{"formula": "amorphous Nb78La8Ta8Si6 oxide", "xc": "r2SCAN+rVV10", "remark": "a learned potential made the glass; this method failed its lab check; its conductivities tend to be low", "Allen–Feldman thermal conductivity κAF at T = 600 K [W/(m K)]": 0.828}
{"formula": "non-crystalline (HfO2)0.354(Nb2O5)0.143(WO3)0.263(ZrO2)0.24", "xc": "r2SCAN+rVV10", "remark": "a learned potential made the glass; the cells have voids; this method failed its lab check; its conductivities tend to be low", "Allen–Feldman thermal conductivity κAF at T = 600 K [W/(m K)]": 0.771}
{"formula": "non-crystalline Ge26Se52S22 (at.%)", "xc": "r2SCAN+rVV10", "remark": "a learned potential made the glass; this method failed its lab check; its conductivities tend to be low", "Allen–Feldman thermal conductivity κAF at T = 600 K [W/(m K)]": 0.142}
{"formula": "non-crystalline (Ta2O5)0.523(Y2O3)0.279(HfO2)0.198", "xc": "r2SCAN+rVV10", "remark": "a learned potential made the glass; this method failed its lab check; its conductivities tend to be low", "Allen–Feldman thermal conductivity κAF at T = 100 K [W/(m K)]": 0.408, "Allen–Feldman thermal conductivity κAF at T = 150 K [W/(m K)]": 0.553, "Allen–Feldman thermal conductivity κAF at T = 200 K [W/(m K)]": 0.657, "Allen–Feldman thermal conductivity κAF at T = 250 K [W/(m K)]": 0.733, "Allen–Feldman thermal conductivity κAF at T = 400 K [W/(m K)]": 0.857, "Allen–Feldman thermal conductivity κAF at T = 500 K [W/(m K)]": 0.897}
{"formula": "amorphous C55Si33N12 at 2.682 g/cm³", "xc": "r2SCAN+rVV10", "remark": "a learned potential made the glass; this method failed its lab check; its conductivities tend to be low", "Allen–Feldman thermal conductivity κAF at T = 100 K [W/(m K)]": 0.466, "Allen–Feldman thermal conductivity κAF at T = 150 K [W/(m K)]": 0.753, "Allen–Feldman thermal conductivity κAF at T = 200 K [W/(m K)]": 0.965, "Allen–Feldman thermal conductivity κAF at T = 250 K [W/(m K)]": 1.11, "Allen–Feldman thermal conductivity κAF at T = 400 K [W/(m K)]": 1.35, "Allen–Feldman thermal conductivity κAF at T = 500 K [W/(m K)]": 1.43}
{"formula": "non-crystalline (SnO2)0.52(ZnO)0.35(WO3)0.13", "xc": "r2SCAN+rVV10", "remark": "a learned potential made the glass; this method failed its lab check; its conductivities tend to be low", "Allen–Feldman thermal conductivity κAF at T = 100 K [W/(m K)]": 0.431, "Allen–Feldman thermal conductivity κAF at T = 150 K [W/(m K)]": 0.569, "Allen–Feldman thermal conductivity κAF at T = 200 K [W/(m K)]": 0.663, "Allen–Feldman thermal conductivity κAF at T = 250 K [W/(m K)]": 0.729, "Allen–Feldman thermal conductivity κAF at T = 400 K [W/(m K)]": 0.832, "Allen–Feldman thermal conductivity κAF at T = 500 K [W/(m K)]": 0.864}
{"formula": "amorphous Hf55Ti30Y15 oxide", "xc": "r2SCAN+rVV10", "remark": "a learned potential made the glass; this method failed its lab check; its conductivities tend to be low", "Allen–Feldman thermal conductivity κAF at T = 600 K [W/(m K)]": 1.03}
{"formula": "non-crystalline (Al2O3)0.538(MgO)0.369(HfO2)0.092", "xc": "r2SCAN+rVV10", "remark": "a learned potential made the glass; this method failed its lab check; its conductivities tend to be low", "Allen–Feldman thermal conductivity κAF at T = 600 K [W/(m K)]": 1.68}
{"formula": "non-crystalline Ge15As35Se50 (at.%)", "xc": "r2SCAN+rVV10", "remark": "a learned potential made the glass; this method failed its lab check; its conductivities tend to be low", "Allen–Feldman thermal conductivity κAF at T = 600 K [W/(m K)]": 0.155}
{"formula": "non-crystalline (SiO2)0.851(B2O3)0.08(Al2O3)0.069", "xc": "r2SCAN+rVV10", "remark": "a learned potential made the glass; this method failed its lab check; its conductivities tend to be low", "Allen–Feldman thermal conductivity κAF at T = 600 K [W/(m K)]": 1.07}
{"formula": "amorphous Ga12Te88", "xc": "r2SCAN+rVV10", "remark": "a learned potential made the glass; this method failed its lab check; its conductivities tend to be low", "Allen–Feldman thermal conductivity κAF at T = 600 K [W/(m K)]": 0.134}
{"formula": "amorphous Si58C19H16O7 at 2.481 g/cm³", "xc": "r2SCAN+rVV10", "remark": "a learned potential made the glass; this method failed its lab check; its conductivities tend to be low", "Allen–Feldman thermal conductivity κAF at T = 100 K [W/(m K)]": 0.395, "Allen–Feldman thermal conductivity κAF at T = 150 K [W/(m K)]": 0.552, "Allen–Feldman thermal conductivity κAF at T = 200 K [W/(m K)]": 0.651, "Allen–Feldman thermal conductivity κAF at T = 250 K [W/(m K)]": 0.714, "Allen–Feldman thermal conductivity κAF at T = 400 K [W/(m K)]": 0.806, "Allen–Feldman thermal conductivity κAF at T = 500 K [W/(m K)]": 0.833}